DFT results

According to PET-OMAD-S (machine-learned potential), Sr2BaPbTe4 in #10 has a formation enthalpy of -1.37 eV per atom.
At the SevenNet-l3i5 (machine-learned potential) level, Rb2ScInI4Br2 in #2 shows a formation enthalpy of -1.43 eV per atom.
According to PBEsol, Ga2SSe2 in #9 has a formation enthalpy of -0.60 eV per atom.
According to r²SCAN, Sc3TiBi2P2 in #156 has a formation enthalpy of -1.13 eV per atom.
According to LDA, KRhS2 in #166 (remark: doubtful: it includes the strain energy of another functional's geometry) has a formation enthalpy of -0.62 eV per atom.
At the vdW-DF-C09 level, Rh4CuAl5 in #187 shows a formation enthalpy of -0.62 eV per atom.
At the AM05 level, SrAu2GeS2Se2 in C2 shows a formation enthalpy of -0.62 eV per atom.
At the HSE06 level, MgLaNi2Si2 in P-3m1 (remark: doubtful: it includes the strain energy of another functional's geometry) shows a formation enthalpy of -0.65 eV per atom.
According to r²SCAN, IrPt2Cu in #47 has a formation enthalpy of 0.00 eV per atom.
According to HSE06, Al3GaP2AsSb in #25 has a formation enthalpy of -0.50 eV per atom.
At the RPA@r2SCAN level, HfTiNbAu in #99 shows a formation enthalpy of -0.24 eV per atom.
At the r²SCAN level, HfPdAgSi2 in #119 shows a formation enthalpy of -0.39 eV per atom.